ordered Ga₀.₇₅Al₀.₂₅N [No. 156], carbon substituting for nitrogen (C_N) (site 8 of 8), 12.5% C-doped by MS2 (remark: doubtful) -> net spin magnetisation per cell 0.282 μ_B, highest spin moment of any atom 0.087 μ_B
Ba₄Bi₂O [No. 11], neutral bismuth-site vacancy (V_Bi) (8-fold site), 28-atom supercell by DFT-PBEsol (remark: doubtful: the moment doesn't fit the electron count, so bands are partly filled on this k-mesh) -> net spin magnetisation per cell 0.750 μ_B, highest spin moment of any atom 0.015 μ_B
TaWV2S8 [Pmm2], Sb substituting for V (site 1 of 2), 1 in 4 by rVV10 (remark: doubtful) -> net spin magnetisation per cell 1.884 μ_B
zircon LuVO₄, bromine substituting for oxygen (Br_O), 1 out of 24 by r2SCAN+D3(BJ) -> net spin magnetisation per cell 1 μ_B, highest spin moment of any atom 0.742 μ_B